DFT results

compound	space group	case	method	cell volume per atom [Å³ per atom]
Zn$_{2}$CdHgS$_{3}$Se	Pm	(001) plane strained biaxially by +2.4%	r²SCAN	23.8